At the r2SCAN level, a (310)-oriented tetragonal ScNb2Si2 surface (space group P4/mbm) shows a work function φ of 3.89 eV. According to r2SCAN, tetragonal Re3Fe (space group I4/mmm) has a modulus of rigidity (G) of 143 GPa and a Young's modulus of 373 GPa. At the r2SCAN level, orthorhombic MgIr3 (space group Imm2) shows a net magnetization of 0.00 μB per atom. At the r2SCAN level, monoclinic FeCo6 (space group C2/m) shows a net magnetization of 2.05 μB per atom. At the a hydrogen-like model (on r2SCAN's band mass) level, the point defect Sb_Ti in Ruddlesden-Popper strontium orthotitanate (space group I4/mmm) (remark: a hydrogen-like estimate) shows a donor level below the CBM of 0.00 eV and an ionisation energy of the defect's deepest level with respect to the closer band edge of 0.00 eV. According to r2SCAN, ScCoAl (space group Amm2) has a theoretical density of 4.66 g/cm3, an energy relative to the most stable decomposition products of 30 meV per atom, a cohesive energy (E_coh) of 4.55 eV per atom and a DOS at E_F of 0.63 per eV per atom. According to r2SCAN, Pd13Ga2 (space group P-1) has a B_0 of 176 GPa. According to r2SCAN, triclinic TaCuGe24Si32P6 (space group P1) has a net magnetization of 0.00 μB per atom. Experimentally, CdSe (phase not stated) has an ionisation energy of 6.62 eV (photothreshold). Experimentally, CdSe (wurtzite, P63mc) has an electron affinity of 4.95 eV (300 K). At the HSE06, as a correction to r2SCAN+rVV10 level, the (11-20) surface of hexagonal CdSe (cadmium selenide) (space group P63mc) shows an ionization potential from the HSE06 hybrid functional of 6.28 eV and a HSE06 electron affinity of the most stable surface of 4.74 eV. According to r2SCAN, the (101) surface of YPd2O4 (space group I41/a) has a surface energy σ of 1.62 J/m². According to the study of adsorption in HSE06 (starting from r2SCAN's structures), the (110) surface of Pd3P (space group Pnma) has a DFT-HSE06 adsorption energy of atomic oxygen of 0.57 eV. According to r2SCAN, a (100)-oriented monoclinic FeCoSi2 surface (space group P21) (remark: on (100), with the saddle 0.54 eV below the gas) has a r2SCAN E_act for surface dissociation of H2 (gas-phase initial state) of 0 eV. According to RPBE, a (100)-oriented monoclinic Pd8AuBi2 surface (space group C2/m) has an E_ad of O using RPBE of 1.96 eV, a CO adsorption energy (RPBE) of -1.29 eV and an E_ads(O) − E_ads(CO) (RPBE) of 3.25 eV. At the r2SCAN+rVV10 level, orthorhombic ZnAlSbTe (space group Pmm2) shows an enthalpy of formation of -0.34 eV per atom. At the HSE06+D3 level, tetragonal Al2BiSb (space group I-42d) shows a theoretical band gap of 1.51 eV. At the HSE06+D3 level, VSCl (space group Pmmn) shows a theoretical band gap of 1.74 eV. At the r2SCAN level, the (021) surface of ZrV47N24 (space group Cm) shows a surface energy σ of 2.78 J/m². According to r2SCAN, from the Fermi surface, VCo4Ga3 (space group I4/mmm) has a mean plasma energy ħω_p of 3.51 eV. At the r2SCAN level, the (11-22) surface of Hf2ZnAl3 (space group P63/mmc) shows a surface energy σ of 1.89 J/m². According to r2SCAN, the (100) surface of Ti3W13 (space group Pm-3m) has a surface energy σ of 3.82 J/m². According to r2SCAN, VFe6Ge (space group R-3m) has a B_0 of 162 GPa. According to r2SCAN, harmonic, Hf2ZrN4 (space group Cmcm) has a softest optical mode frequency at the Γ point (r2SCAN, negative for an unstable mode) of 47 cm-1, a r2SCAN maximum zone-center phonon frequency without the nonanalytic correction of 718 cm-1, a r2SCAN frequency of the softest cell-doubling mode (imaginary shown as negative) of 36 cm-1, a largest imaginary phonon frequency (r2SCAN, given as negative, 0 if none) of 0 cm-1, an upper limit of the r2SCAN phonon spectrum of 736 cm-1 and a mean phonon wavenumber at the r²SCAN level of 362 cm-1. According to r2SCAN, a (31-1)-oriented monoclinic ordered CdSnSb1.5P0.5 surface (space group C2) has a surface energy σ of 0.44 J/m². At the HSEsol level, monoclinic CaNbO4 (space group P21/c) shows an average volume per atom of 11.9 Å^3/atom. According to r2SCAN+rVV10, hexagonal Sr4Ca3Al5 (space group P63/mmc) (remark: with most of the surface rearranged) has an A({0001})/A_total from the Wulff construction of 4.9 %. At the r2SCAN+rVV10 level, ErScIn6 (space group P4/mmm) shows an average volume per atom of 23.0 Å^3/atom. According to optB86b-vdW, ilmenite-type zinc metastannate has a theoretical density of 6.65 g/cm3 and an energy relative to the most stable decomposition products of 43 meV per atom. According to the study of doping limits (r2SCAN, against HSE06's band edges), monoclinic Cu2HgGeTeSe3 (space group Cm) has an n-type Fermi-level limit below E_C of -0.128 eV and a Fermi-level limit for hole doping, measured upward from the top of the valence band of -0.04 eV. According to r2SCAN, monoclinic MgZr5N6 (space group C2/m) has an average volume per atom of 11.8 Å^3/atom. At the r2SCAN with the RPA's correction level, a neutral O vacancy in BiScO4 (space group P2/c) shows a formation energy of a neutral O vacancy including the random phase approximation correction of 1.60 eV. According to r2SCAN, orthorhombic Sr2ZnP2 (space group Ibam) has a B_0 of 54 GPa. According to the study of a defect (r2SCAN+rVV10, against HSE06's band edges), interstitial Ni in rock-salt PbSe (space group Fm-3m) has a defect formation energy (DFE) with E_F at the center of the band gap, under defect-favoring growth conditions of 1.39 eV and an interstitial formation energy at mid-gap (elemental reference) of 1.39 eV.